DFT results

When O4 Pd1 Ru2 (Pmn21) is calculated with r2SCAN meta-GGA, the E_form is -0.97 eV atom⁻¹.
When Al1 Mn1 Si2 (Cmcm) is calculated with r2SCAN meta-GGA, the E_form is -0.07 eV atom⁻¹.
We ran AFQMC on cohesion (with the RPA's size correction) on BaMgAsF (P4/nmm) and found that its atomisation energy per atom calculated with AFQMC is 4.08 eV atom⁻¹ and its relative correlation contribution to the cohesive energy is 32 %.
When Ge3 Se4 (P-3m1) is calculated with r2SCAN+rVV10, the crystallographic density Dx is 5.45 g/cm^3, the energy relative to competing phases is 81 meV/atom, the cohesive energy is 3.47 eV atom⁻¹ and the density of states at the Fermi level is 0.41 per eV per atom.